PBE+D3(BJ) gives a sheet of SnZnSe2 (R3m) (1 layer) a cleavage energy of 0.36 J/m².
LDA gives a sheet of VSn2S3Se3 (Cm) (1 layer) (remark: doubtful) a cleavage energy of 0.26 J/m².
LDA gives a free-standing 2D crystal of ordered AlSe₀.₅S₀.₅ (R3m) (1 layer) a cleavage energy of 0.13 J/m².
PBE+D3(BJ) gives a free-standing 2D crystal of HfSTe (P3m1) (4 layers) a cleavage energy of 0.45 J/m².
PBE+D3(BJ) gives a free-standing 2D crystal of TaSnSe₄ (P2/m) (4 layers) a cleavage energy of 0.48 J/m².
PBE+D3(BJ) gives a sheet of NbS2Cl2 (C2/m) (2 layers) a cleavage energy of 0.29 J/m².
r2SCAN+rVV10 predicts that a free-standing 2D crystal of GeSb₂S₂Te₂ (R3m) (1 layer) has a cleavage energy of 0.30 J/m².
PBE+D3(BJ) predicts that a free-standing 2D crystal of Cd₂PCl (P3m1) (2 layers) has a cleavage energy of 0.32 J/m².